DFT results

crystal & symmetry & case & method & remark & net magnetic moment of the simulation cell (spin only) [μ_B] & maximum atom-resolved spin moment [μ_B] \\
\hline
Mg2SiO4 & Fd-3m & Cu substituting for Si, 1 in 8 & r2SCAN+D4 & - & 3 & 1.121 \\
BeZn3S2Se2 & Cmm2 & V_Be^×, calculated in a cell of 32 atoms & r2SCAN+D4 & doubtful: the moment doesn't fit the electron count, so bands are partly filled on this k-mesh & 0.820 & 0.147 \\